Calculated properties

At the PBEsol level, the Pt_Rh defect in RhCoNiAl3 [P4mm] (1 in 4) shows a mean density of states in a window of roughly ±0.4 eV centred on EF of 0.448 states/eV per atom, a spin polarisation near the Fermi level of 4.03 % and a maximum site-projected spin moment of 0.492 Bohr magnetons.
According to PET-OMat-S (machine-learned potential), Sr2NiCu(10-10) [P63/mmc] (7.2 Å film) has a surface energy γ of 0.64 J m-2.
Experiment gives VO2 (P21/c) a work function of 4.81 eV. At the PBEsol level, the (100) surface of VO2 [P-1] (13.8 Å film) shows a WF of 4.53 eV.
According to r2SCAN, MgLaCuZn [F-43m] has an a-axis length of 6.962 angstrom.
At the HSE06 level, the (100) surface of Hf2Al [I4/mcm] (6.8 Å film) (remark: doubtful) shows a WF of 3.38 eV.
According to r²SCAN+SOC, the Cu_Ga defect in BaAu2GaGe [Cmme] (1 in 6) has a mean density of states in a window of roughly ±0.4 eV centred on EF of 0.476 states/eV per atom.
According to SG4, RbAgAu2Se2 [C2/m] has an electron band mass of 0.33 m_e.
According to PBEsol, anticotunnite Mg2Si(001) (16.0 Å film) has a WF of 3.74 eV.
At the HSE06 level, the Sc_Hf defect in HfNiCuIn [P-3m1] (1 in 8) (remark: doubtful: it includes the strain energy of another functional's geometry) shows a ΔE_sub of -0.37 eV.
At the r²SCAN+rVV10 level, the Ni_i× defect in Y3PdNiCuAl3 [P3] (27-atom cell, from the pure elements) shows an E_form of 1.15 eV.
At the PET-MAD-S 1.6 (machine-learned potential) level, the I_S defect in HfTaSSe3 [P3m1] (1 in 4) (remark: doubtful: it includes the strain energy of another functional's geometry) shows a ΔE_sub of -0.01 eV.
At the r2SCAN level, Sc8TeSe7 [C2/m] shows a mean bond length at the Te site for 6-fold coordination of 2.873 angstrom and a mean bond length at the Se site for 6-fold coordination of 2.755 angstrom.
According to r²SCAN+rVV10, the Cr_Si defect (9-fold site) in Nb5Si3 [Fmmm] (1 in 12) has a mean density of states in a window of roughly ±0.4 eV centred on EF of 0.462 states/eV per atom.
According to MACE-MPA-0 (machine-learned potential), Cr5Co(100) [Cmmm] (7.9 Å film) has a surface energy γ of 2.66 J m-2.
According to PBEsol, ScGe(101) [I41/amd] (7.6 Å film) has a WF of 2.90 eV.
At the r2SCAN level, Fr2CuF5 [P4/mmm] (remark: doubtful: the smearing may have much effect on the result) shows a maximum site-projected spin moment of 1.185 Bohr magnetons.